formula, space group, system, functional, remark, result
Al₃Sc, #221, "Bᵢ migration, B₂H₆/H₂ atmosphere at 1 bar per gas, treated as a dilute solid solution with no compound precipitation", r²SCAN + harmonic transition-state theory, not checked against measurements, log10 permeability in atoms/(m·s) at 100 °C -15.2; log10 permeability in atoms/(m·s) at 400 °C 4.0; log10 permeability in atoms/(m·s) at 800 °C 12.9
Ti, #194, "Oᵢ migration, approximately isotropic, value for the fastest direction, O₂ gas at 1 bar, hypothetical dilute solid solution with no compound phases", PBEsol + harmonic transition-state theory on rescaled r²SCAN geometries and vibrations, "the same calculation in r2SCAN missed its lab check on diffusivities; beyond the dilute limit, so only a formal value", log10 permeability in atoms/(m·s) at 100 °C 66.8; log10 permeability in atoms/(m·s) at 400 °C 45.0; log10 permeability in atoms/(m·s) at 800 °C 35.0
CuAl₂, #140, "Bᵢ migration, parallel to [001], where diffusion is fastest, B₂H₆ and H₂ partial pressures of 1 bar each, dilute-solution approximation, ignoring compound formation", RPBE + harmonic transition-state theory on rescaled r²SCAN geometries and vibrations, "not checked against measurements; beyond the dilute limit, so only a formal value", log10 permeability in atoms/(m·s) at 400 °C 18.4; log10 permeability in atoms/(m·s) at 800 °C 21.9
TiSi2, Fddd, "H migration by the interstitial mechanism, no tunneling, with a the shortest axis and c the longest, in the fastest direction, along [010], under 1 bar of H2, as if the solution stayed dilute and no compound formed", r²SCAN+rVV10 + harmonic transition-state theory on rescaled r²SCAN geometries and vibrations, not checked against measurements, log10 permeability in atoms/(m·s) at 100 °C 6.6; log10 permeability in atoms/(m·s) at 400 °C 12.2; log10 permeability in atoms/(m·s) at 800 °C 15.0